Computed values

| Crystal | Space group | Case | Theory | Remark | Result |
|---|---|---|---|---|---|
| tetragonal Sr2ZnF6 | I4/mmm | - | TPSS | - | directionally averaged hole effective mass (harmonic mean) 1.229 m0 |
| orthorhombic Ag2Cu4Pt | Imm2 | - | r²SCAN | - | a 2.762 angstrom; unit cell dimension b 3.602 angstrom; c-axis lattice parameter 19.40 angstrom; mass density 11.44 g/cc; mean nearest-neighbour distance 2.578 angstrom; shortest Ag–neighbor distance in the first coordination shell 2.649 angstrom |
| orthorhombic KCr2F7 | Cmmm | on the lattice of KTi2F7 | r²SCAN | - | magnetic moment per atom 0.60 μB per atom |
| cubic Ag3SO4F | P-43m | - | SevenNet-0 (machine-learned potential) | - | frequency of the lowest Γ-point optical mode (negative values denote imaginary frequencies) 30.20 1/cm |
| trigonal Hf2SnV2Se10 | P-3m1 | - | LDA | - | magnetic moment per atom 0.14 μB per atom |
| tetragonal Ba2OTe | P4/nmm | - | optB86b-vdW | - | E_onset (α = 10 μm⁻¹) 2.819 eV; spectral reflectance at 589 nm 21.81 %; RI at 589 nm 2.749; optical extinction coefficient at a wavelength of 589 nm 0.100; RI at 193 nm 1.653; optical extinction coefficient at a wavelength of 193 nm 1.935 |
| W4Mo3 | I4/mmm | - | EAM (force field) | - | bulk modulus K 290 GPa |
| tetragonal Rb2NbSeCl5 | I4mm | - | HSE06 | - | calculated bandgap energy 2.70 eV |
| Ga2Al4P5As | Cm | +3% biaxial strain in the (001) plane, other dimensions held | mBJ | - | directionally averaged hole effective mass (harmonic mean) 0.358 m0 |
| monoclinic FePtAs6 | C2/m | - | TPSSh | doubtful | calculated minimum direct band gap 0.335 eV |
| rhombohedral PrCuO3 | R-3c | +3.38% shear strain between [11-20] and [0001] | PBEsol | - | magnetic moment per atom 0.30 μB per atom |
| triclinic KAgHgS2 | P1 | - | SevenNet-0 (machine-learned potential) | - | transverse wave speed cT in a polycrystalline solid 1.094 km/s; Debye temperature ΘD from the average sound velocity 119.9 K |
| AgNCO | P21/m | at 3 GPa | GLLB-SC | doubtful | directionally averaged hole effective mass (harmonic mean) 1.624 m0 |
| BaCaSn2O6 | R32 | - | r²SCAN | - | directionally averaged hole effective mass (harmonic mean) 1.862 m0 |
| rhombohedral Cu2NbVO6 | R3 | -4.5% uniaxial strain along [0001] | r2SCAN0 | - | calculated minimum direct band gap 2.367 eV |
| Ba3GeTe4 | P4/mmm | - | MACE-MPA-0 (machine-learned potential) | - | formation energy -1.25 eV atom⁻¹ |
| rhombohedral KBiHf2O6 | R3 | - | PBEsol | doubtful: two programs disagree under PBEsol | formation energy -2.70 eV atom⁻¹ |
| orthorhombic Lu4CO3 | Cmmm | - | SevenNet-0 (machine-learned potential) | - | isotropic shear modulus μ (Hill approximation) 67.11 GPa; E_VRH 173.6 GPa; polycrystalline Poisson's ratio ν (Hill average) 0.293; longitudinal sound speed in the polycrystalline material 4.430 km/s; transverse wave speed cT in a polycrystalline solid 2.397 km/s; Debye temperature ΘD from the average sound velocity 334.4 K |
| La2Pt2CuAuZn4 | P-4m2 | +1.5% uniaxial strain along [110] | PBEsol | - | near-Fermi-level density of states (DOS, window half-width ≈ 0.2 eV) 0.548 states/eV per atom; energy difference ΔE with respect to the unstrained lattice 0.469 meV/atom; σ (uniaxial, tension positive) 0.347 GPa |
| inverse spinel Mg2TiO4 | Imma | -1.5% biaxial strain in the (010) plane | PBEsol | doubtful | directionally averaged hole effective mass (harmonic mean) 1.682 m0 |
| MgGa2O4 | Cmce | - | MS1 | - | calculated bandgap energy 2.43 eV |
| Nb4W2Si3Ge | Imma | - | HISS | - | calculated bandgap energy 0.00 eV |
| tetragonal Mo2FeB2 | P4/mbm | - | PBEsol | - | magnetic moment per atom 0.35 μB per atom |
| TiCo4Al3 | I4/mmm | at 9 GPa | r²SCAN | - | a 3.984 angstrom; c-axis lattice parameter 11.32 angstrom; mass density 6.739 g/cc; mean nearest-neighbour distance 2.430 angstrom; shortest Co–neighbor distance in the first coordination shell 2.423 angstrom; first-shell Co bond distance (max.) 2.452 angstrom |
| Ta4SnC2Se | P-6m2 | - | LDA | doubtful: it includes the strain energy of another functional's geometry | formation energy -0.54 eV atom⁻¹ |
| orthorhombic ordered Al0.8In0.2P0.4Sb0.6 | Imm2 | +0.75% uniaxial strain along [001] | r2SCAN+rVV10 | - | conduction-band effective mass 0.38 m0 |
| Ag2MnSiSe4 | I-4 | - | PBEsol+U | - | maximum local spin moment 4.508 μB |
| rhombohedral Fe4ZnGa3 | R-3m | -2.4% uniaxial strain along [1-100] | PBEsol | - | volume per atom 11.6 Å³ per atom |
| K4Sn4As2SbP | Cm | - | PBEsol | - | directionally averaged hole effective mass (harmonic mean) 0.392 m0 |
| Ag3NO3Se | R3c | - | HSE06 | - | calculated minimum direct band gap 1.946 eV |
| trigonal HfSn2S4Se2 | P-3m1 | - | LDA | - | E_onset (α = 10 μm⁻¹) 1.865 eV; spectral reflectance at 589 nm 35.83 %; RI at 589 nm 3.818; optical extinction coefficient at a wavelength of 589 nm 0.766; RI at 193 nm 1.768; optical extinction coefficient at a wavelength of 193 nm 2.466 |
| YSn2 | I41/amd | - | PBEsol | doubtful: the cell is unstable against strain in DFT | C11 91.47 GPa; C12 47.47 GPa; C13 38.10 GPa; C33 105.5 GPa; C44 -26.31 GPa |